1. bare Rh(111), Br atom (bonded to 3 Rh of the surface; one of 2 alike) of reacted Br2 (split into 2 × Br (on Rh)), coverage 1.01 per nm²: PBEsol ΔSCF on r2SCAN+rVV10 geometries (remark: other products may be lower) Br 3d5/2 binding energy (referenced to the Fermi level, calibrated to one measured line) 69.15 eV
2. α-cristobalite SiO₂(101) with 4.9 Q³ silanols/nm², Br atom (in Br2H2HfN; bonded to Hf; one of 2 alike) of the adsorbed product of the step O-HfBr3* + NH3 → O-HfBr2(NH2)* + HBr (earlier: HfBr4 binds at O-H and loses Br as HBr), areal coverage of 0.61 per square nanometer: HSE06 ΔSCF on r2SCAN+rVV10 geometries (remark: its lab check passed, but had no case like this; the product may have lower forms) Br 3d5/2 XPS binding energy referred to the vacuum level of the surface before adsorption and calibrated to a single measured peak 75.01 eV
3. NH₂/NH-terminated β-Si₃N₄(0001) with 6.0 NH₂ nm⁻² and 6.0 NH nm⁻², Br atom (bonded to Ti; accepting 2 H bonds from N; one of 4 alike) of intact adsorbed TiBr4, areal coverage of 0.67 per square nanometer: PBEsol ΔSCF on r2SCAN+rVV10 geometries (remark: its lab check passed, but had no case like this; less sure, as electrons probably drifted into a level that the hole pulls down) Br 3d5/2 XPS binding energy referred to the vacuum level of the surface before adsorption and calibrated to a single measured peak 72.91 eV
4. amorphous Al₂O₃ with 7.2 OH groups/nm², Br atom (bonded to Ti; one of 2 alike) of intact adsorbed TiBr4, areal coverage of 0.90 per square nanometer: HSE06 ΔSCF on r2SCAN+rVV10 geometries (remark: its lab check passed, but had no case like this; one small patch, and a learned potential made the glass; the surface is metastable, as it has a lower form; partly dissociated, with a bond stretched by over 18%; a bond of the surface opens) Br 3d5/2 XPS binding energy referred to the vacuum level of the surface before adsorption and calibrated to a single measured peak 73.15 eV
5. bare RuAl(110) surface, Br atom (bonded to 2 Ru and Al of the surface; one of 2 alike) of reacted SiBr4 (split into BrSi (on Ru), 2 × Br (on Al and Ru) and Br (on Ru)), areal coverage of 1.00 per square nanometer: PBEsol ΔSCF on r2SCAN+rVV10 geometries (remark: its lab check passed, but had no case like this; other products may be lower) Br 3d5/2 binding energy (referenced to the Fermi level, calibrated to one measured line) 69.16 eV
6. bare NiAl(110) surface, Br atom (bonded to Al and 2 Ni of the surface) of adsorbed atomic Br, areal coverage of 1.08 per square nanometer: RPBE ΔSCF on r2SCAN+rVV10 geometries (remark: its lab check passed, but had no case like this) Br 3d5/2 binding energy (referenced to the Fermi level, calibrated to one measured line) 69.30 eV
7. bare Mo(110) slab, Br atom (bonded to Hf, and to 3 Mo of the surface; one of 2 alike) of intact adsorbed HfBr4, areal coverage of 0.89 per square nanometer: r2SCAN ΔSCF on r2SCAN+rVV10 geometries (remark: its lab check passed, but had no case like this; partly dissociated, with a bond stretched by over 18%) Br 3d5/2 binding energy (referenced to the Fermi level, calibrated to one measured line) 69.96 eV
8. gaseous aluminium tribromide (AlBr3), Br atom (bonded to Al; one of 3 alike), molecule in isolation: PBEsol ΔSCF on r2SCAN+rVV10 geometries (remark: its lab check passed, but lacked some of these elements) Br 3d5/2 BE (vs. E_vac, one-point calibration to experiment) 76.44 eV, Br 3d5/2 core-level shift with respect to H-bound Br in gaseous HBr -0.92 eV